Computed values

Within r²SCAN, a (111)-oriented surface of IrGaSn [F-43m] is found to have a r²SCAN barrier height E_b for dissociative chemisorption of gaseous H₂O of 0.11 eV, a r²SCAN barrier height ΔE‡ for dissociating adsorbed H₂O of 0.53 eV, a H₂O dissociation TS energy (r2SCAN) of 0.11 eV, a molecular H₂O adsorption energy (DFT, r2SCAN) of -0.42 eV and a r2SCAN final-state (FS) energy of H₂O split into neighbouring adsorbates of -0.60 eV.